An O atom (bonded to 1 In and 2 Ga; to 2 In and 2 Ga without the defect; 3.32 Å from the defect) at an O vacancy (charge +2; the missing O was bonded to 2 In, 1 Ga and 1 Zn; nearest metals Zn at 1.9 Å, Ga at 2.0 Å, In at 2.4 Å, In at 2.6 Å and Ga at 3.3 Å) in amorphous In-Ga-Zn oxide (In:Ga:Zn = 2:1:2) was studied in HSE06 on r2SCAN geometries (remark: such values missed their lab check; a learned potential made the glass), where its C_Q(¹⁷O) equals 4.73 MHz.
Mg-Nb codoped zincblende GaN with 25% and 12.5% of the cations replaced, respectively (stress-free, Ga₃₀Mg₁₂Nb₆N₄₈ SQS supercell, one configuration) was studied in HSE06 on r2SCAN+rVV10 geometries (remark: not checked against measurements), where its ΔE_v relative to wurtzite (anion alignment) equals 0.00 eV and its conduction band minimum relative to that of the wurtzite phase, anion-aligned equals -0.19 eV.
A vacant O lattice site in α-gallium(III) oxide (R-3c, No. 167) (neutral defects, 1 × 10²⁰ cm⁻³, directionally averaged) was studied in r2SCAN + T-matrix and Boltzmann transport (remark: this method missed its lab check; may not be converged in the phonon mesh; the change in the bonds probably reaches beyond the atoms calculated; a lower structure may have been missed; this charge state may not be the stable one), where its lattice thermal conductivity at room temperature with a boundary scattering length of 20 nm equals 5.53 W m⁻¹ K⁻¹, its lattice thermal conductivity at room temperature with a boundary scattering length of 100 nm equals 8.31 W m⁻¹ K⁻¹ and its lattice thermal conductivity at room temperature with a boundary scattering length of 1000 nm equals 11.7 W m⁻¹ K⁻¹.
Within rev-vdW-DF2, cyclo-CCH₂CH₂CH(O)CHCH₂CH₂CH_ads at the Rh(111) surface (remark: this method missed its lab check) is found to have an energy of formation from H₂O(g), CH₄(g) and H₂(g) of 7.00 eV.